DFT results

## HfTi3Cr3N7 in I4mm, O substituting for N (site 6 of 7), 14.3% O
GGA-PBEsol results
remark: not the ground state
near-Fermi-level density of states (DOS, window half-width ≈ 0.4 eV): 0.464 states/eV per atom
spin polarisation of the electronic states near the Fermi level: 11.08 %
net spin magnetic moment per cell: 7.329 μB
maximum atom-resolved spin moment: 2.608 μB

## ScCoBN in P4/nmm
r2SCAN meta-GGA results
near-Fermi-level density of states (DOS, window half-width ≈ 0.2 eV): 0.282 states/eV per atom